Simulation summary

We ran DFT (LDA) on perovskite SrTiO3 with 5 Ba for Sr in 8 formula units (one quasi-random cell, stress-free, space group Cm, pseudocubic axes a ≤ b ≤ c, single domain at 0 K and fixed strain) (remark: the same calculation in r2SCAN+rVV10 missed its lab check; seems to include a switch that may be irreversible; the cell is polar, so this may be a frozen ferroelectric's response; omits the quantum motion that keeps real SrTiO3 non-polar) and found that its differential permittivity along a averaged over fields from −1 to +1 MV/cm is 243, its dielectric polarisation induced along a by a 1 MV cm⁻¹ field in the lower-permittivity sense is 9.29 μC cm⁻², its energy storage density at 1 MV/cm along the a axis, in the stiffer sense is 3.85 J/cm³, its induced polarization P_ind (1 MV/cm, E ∥ a, softer sense) is 33.54 μC cm⁻² and its stored energy density ∫E dP from 0 to 1 MV/cm along a, in the softer sense is 4.10 J/cm³.
When rock-salt-structured MgO with Mg-site Sr substitution (4 in 16 f.u.) (single-domain crystal at 0 K modeled by one zero-stress SQS, strain held fixed, space group P1, pseudocubic lattice constants a ≤ b ≤ c) is calculated with r2SCAN+rVV10 with PBEsol's Born charges and ε∞ (remark: not checked against measurements; seems to include a switch that may be irreversible; the cell is polar, so this may be a frozen ferroelectric's response; r2SCAN+rVV10 misses the rise in permittivity seen in real (Be,Mg)O films), the large-signal ε_r (E ∥ b, ±1 MV/cm) is 70.7, the field-induced polarization at 1 MV/cm along the b axis, for the stiffer field polarity is 2.19 μC cm⁻², the dielectric energy density at 1 MV/cm applied in the less easily polarised sense of the b axis is 1.03 J/cm³, the b-axis polarisation at 1 MV/cm relative to zero field (softer sense) is 10.15 μC cm⁻² and the b-axis energy storage density (ESD) at 1 MV/cm in the softer sense is 1.81 J/cm³.